Computed values

Compound & Case & Theory & Remark & Result \\
\hline
vitreous TiSi2O6 & one CH4 molecule, at one cell's bottleneck, in a ring of 1 Ti, 5 Si and 6 O atoms, centred 1.81 Å from the nearest atom of the undisturbed glass, closest contact H to O 2.07 Å & r2SCAN+rVV10 & not checked against measurements; a learned potential made the glass & barrier to permeation (highest point of the easiest path through the glass, relative to the free gas) 1.84 eV; barrier to diffusion (highest point of the easiest path through the glass, relative to the lowest site) 2.17 eV; zero-point correction to the barrier to permeation 0.17 eV \\
vitreous As2Se3 & one H2O molecule & rev-vdW-DF2 on r2SCAN+rVV10 geometries & not checked against measurements; a learned potential made the glass; in some cells one of the path's saddles is unconfirmed, so the barrier may be too low, or a lower path may be missing & barrier to permeation (highest point of the easiest path through the glass, relative to the free gas, median over 5 cells) 0.26 eV; barrier to diffusion (highest point of the easiest path through the glass, relative to the lowest site, median over 5 cells) 0.80 eV \\
amorphous GeSe2 & one HCl molecule, at one cell's bottleneck, centred 2.49 Å from the nearest atom of the undisturbed glass, closest contact H to Se 2.13 Å & r2SCAN on r2SCAN+rVV10 geometries & not checked against measurements; a learned potential made the glass; one of the path's saddles is unconfirmed, so the barrier may be too low & barrier to permeation (highest point of the easiest path through the glass, relative to the free gas) 0.76 eV; barrier to diffusion (highest point of the easiest path through the glass, relative to the lowest site) 0.99 eV \\
vitreous GeS2 & one Ne atom & r2SCAN+rVV10 & not checked against measurements; a learned potential made the glass; in some cells the top is approximate, as no saddle converged, or the barrier is only a lower bound for its path & barrier to permeation (highest point of the easiest path through the glass, relative to the free gas, median over 5 cells) 0.20 eV; barrier to permeation with zero-point energy (highest point of the easiest path through the glass, relative to the free gas, median over 5 cells) 0.22 eV \\